Simulation summary

## diffusion of O along the Σ3 (112) symmetric tilt grain boundary with a [11̄0] tilt axis in bcc Ta
r²SCAN results
remark: this method missed its lab check
ΔE_sub of O relative to the most stable O state there: 2.26 eV
energy of O in the interstitial position above its ground-state configuration there: 0.00 eV

## diffusion of O along the fcc Au Σ5 (210)[001] symmetric tilt GB
RPBE results
remark: the same calculation in r2SCAN missed its lab check
ΔE_sub of O relative to the most stable O state there: 0.06 eV
energy of O in the interstitial position above its ground-state configuration there: 0.00 eV

## O diffusion along the coincidence interface of Ir(111) with N-terminated wurtzite AlN(000-1), matched at 4:3 surface cells, rotated by 30°, AlN strained by 1% and 1%
r²SCAN results
remark: this method missed its lab check; an idealized interface
ΔE_sub of O relative to the most stable O state there: 1.08 eV

## O diffusion along the coincidence interface of Mo(110) with TiN(001), matched at 12:10 surface cells, rotated by 26.2°, TiN strained by -1.9% and -4.1%
GGA-PBEsol results
remark: the same calculation in r2SCAN missed its lab check; an idealized interface
ΔE_sub of O relative to the most stable O state there: 1.24 eV
energy of O in the interstitial position above its ground-state configuration there: 0.00 eV

## O diffusion along the coincidence interface of Ru(0001) with β-Si3N4(0001), matched at 25:3 surface cells, rotated by 30°, Si3N4 strained by 2.6% and 2.6%
GGA-PBEsol results
remark: the same calculation in r2SCAN missed its lab check; an idealized interface
ΔE_sub of O relative to the most stable O state there: 0.21 eV
energy of O in the interstitial position above its ground-state configuration there: 0.00 eV